Simulation summary

| formula | system | method | remark | nearest O neighbour distance from the Y solute [Å] | nearest Cu neighbour distance from the Y solute [Å] | nearest Al neighbour distance from the Y solute [Å] | Bader charge of the Y solute [e] | atomic volume of the Y solute (Voronoi) [Å3] |
|---|---|---|---|---|---|---|---|---|
| Y at the coincidence interface of Cu(111) with Al-terminated α-Al2O3(0001) | most stable site, one solute atom per 0.72 nm², matched at 13:4 surface cells, rotated by 13.9°, Al2O3 strained by -4.2% and -4.2% | r²SCAN | an idealized interface, with no sites tried inside the Al2O3; a lower, rearranged form isn't counted | 2.39 | 2.88 | 3.01 | 1.83 | 15.2 |